Calculated properties

r2SCAN+U run on C₁₆H₁₂N₄O₂₂Rb₂U (P1̄, #2) finished: nearest-neighbour bond length d(O–H) = 0.97 Å, nearest-neighbour bond length d(C–O) = 1.22 Å, nearest-neighbour bond length d(C–N) = 1.32 Å, nearest-neighbour bond length d(U–O) = 1.77 Å, nearest-neighbour bond length d(Rb–O) = 2.87 Å
r2SCAN+rVV10 run on Rb₃AuAt₂ (Immm, #71) finished: nearest-neighbour bond length d(Rb–Au) = 3.48 Å, nearest-neighbour bond length d(Rb–At) = 3.67 Å
r²SCAN run on Sr₈PtIn₂ (C2/m, #12) finished: nearest-neighbour bond length d(Sr–Pt) = 3.15 Å, nearest-neighbour bond length d(Sr–In) = 3.42 Å
r²SCAN run on Sc6O5 (C2/m) finished: nearest-neighbour bond length d(Sc–O) = 2.20 Å
r²SCAN run on Li2MgZrO4 (I-4m2) finished: nearest-neighbour bond length d(Zr–O) = 2.07 Å, nearest-neighbour bond length d(Li–O) = 2.11 Å, nearest-neighbour bond length d(Mg–O) = 2.11 Å
r²SCAN run on Ba₄CaF₁₀ (I4/m, #87) finished: nearest-neighbour bond length d(Ca–F) = 2.45 Å, nearest-neighbour bond length d(Ba–F) = 2.65 Å
r²SCAN run on Mg₅HfRh₆ (Cmmm, #65) finished: nearest-neighbour bond length d(Mg–Rh) = 2.67 Å, nearest-neighbour bond length d(Hf–Rh) = 2.68 Å
r2SCAN+U run on Tl₂NiF₄ (I4/mmm, #139) finished: nearest-neighbour bond length d(Ni–F) = 1.99 Å, nearest-neighbour bond length d(Tl–F) = 2.86 Å
r2SCAN+rVV10 run on Rb₂BaPbSb₂ (Pmc2₁, #26) finished: nearest-neighbour bond length d(Pb–Sb) = 2.98 Å, nearest-neighbour bond length d(Ba–Sb) = 3.42 Å, nearest-neighbour bond length d(Rb–Sb) = 3.63 Å
r²SCAN run on CoSi (C2/m, #12) finished: nearest-neighbour bond length d(Co–Si) = 2.31 Å
r2SCAN+rVV10 run on BaEuMnS₃ (Cmcm, #63) finished: nearest-neighbour bond length d(Mn–S) = 2.36 Å, nearest-neighbour bond length d(Eu–S) = 2.86 Å, nearest-neighbour bond length d(Ba–S) = 3.19 Å
r2SCAN+rVV10 run on TbPuPBr₂ (P3m1, #156) finished: nearest-neighbour bond length d(Tb–P) = 2.77 Å, nearest-neighbour bond length d(Pu–P) = 2.82 Å, nearest-neighbour bond length d(Tb–Br) = 2.93 Å, nearest-neighbour bond length d(Pu–Br) = 2.98 Å
r²SCAN run on Ca₃Pt₂Zn₂As₄ (P3̄m1, #164) finished: nearest-neighbour bond length d(Pt–As) = 2.42 Å, nearest-neighbour bond length d(Zn–As) = 2.53 Å, nearest-neighbour bond length d(Ca–As) = 3.03 Å, nearest-neighbour bond length d(Ca–Pt) = 3.19 Å
r²SCAN run on Mn₂RuRh₉ (P4/mmm, #123) finished: nearest-neighbour spacing d(Rh–Rh) = 2.66 Å, nearest-neighbour bond length d(Ru–Rh) = 2.66 Å, nearest-neighbour bond length d(Mn–Rh) = 2.68 Å
r²SCAN run on La₂Pt₄Si₃Sb (P4̄m2, #115) finished: nearest-neighbour bond length d(Pt–Si) = 2.43 Å, nearest-neighbour bond length d(Pt–Sb) = 2.60 Å, nearest-neighbour bond length d(La–Pt) = 3.29 Å
r²SCAN run on LaY6Sc2 (P-62m) finished: nearest-neighbour bond length d(Y–Sc) = 3.32 Å, nearest-neighbour spacing d(La–La) = 3.53 Å, nearest-neighbour spacing d(Y–Y) = 3.53 Å